When the tetragonal Hf$_3$Co$_2$Cu (110) surface (No. 123) (film 4.4 angstroms in thickness) is calculated with PBEsol, the mean density of states in a window of roughly ±0.2 eV centred on E$_F$ is 0.904 states/eV per atom.
We ran r2SCAN on a neutral Ta vacancy defect in tetragonal HfTaV$_2$Ge$_2$ (No. 99) (24-atom host supercell) and found that its mean density of states in a window of roughly ±0.4 eV centred on E$_F$ is 0.511 states/eV per atom.